DFT results

With r2SCAN meta-GGA, we obtain for LaAl2 (Imma) a ⟨q_Bader⟩(La) of 1.18 e and a ⟨q_Bader⟩(Al) of -0.59 e.